DFT results

compound, symmetry, case, method, remark, result
zinc-blende ZnS, F-43m, "S on Zn's site, charge 0", r2SCAN, "such values missed their lab check, which had only other elements", initial-state S 2p binding-energy shift from the perfect crystal (mean over 3 atoms 3.8 Å from the defect's centre) 0.05 eV; initial-state Zn 2p binding-energy shift from the perfect crystal (one atom 3.8 Å from the defect's centre) 0.19 eV; initial-state Zn 2p binding-energy shift from the perfect crystal (mean over 3 atoms 3.9 Å from the defect's centre) 0.19 eV; initial-state Zn 2p binding-energy shift from the perfect crystal (one atom 4.1 Å from the defect's centre) -0.05 eV; initial-state Zn 2p binding-energy shift from the perfect crystal (one atom 4.4 Å from the defect's centre) -0.27 eV; initial-state Zn 2p binding-energy shift from the perfect crystal (mean over 2 atoms 4.5 Å from the defect's centre) -0.30 eV
molybdenite (molybdenum(IV) sulfide), #194, "complex formed by a fluorine-for-sulfur substitution and a selenium-for-sulfur substitution, 2H structure, lattice parameters fixed at measured values, net charge +1", r2SCAN, "such values missed their lab check, which had only other elements", initial-state S 2p binding-energy shift from the perfect crystal (one atom 4.8 Å from the defect's centre) 0.32 eV; initial-state S 2p binding-energy shift from the perfect crystal (mean over 2 atoms 5.2 Å from the defect's centre) 0.48 eV